With PBEsol ΔSCF on r2SCAN+rVV10 geometries, we obtain for a surface Hf atom (bonded to 6 O, and to I of the adsorbate; 1.8 Å below the adsorbate-free surface's top heavy atom; one of 2 alike) beside reacted SiI4 (split into I3Si (on Hf and O) and I (on Hf)) on HfO$_2$(-111) (monoclinic, hydroxylated, 2.3 terminal OH nm⁻² + 2.3 bridging OH nm⁻²) (areal coverage of 0.76 per square nanometer) (remark: its lab check passed, but had no case like this; other products may be lower; less sure for a transition metal in a compound) a core-level Hf 4f7/2 binding-energy shift (relative to the substrate's own line) of -0.02 eV.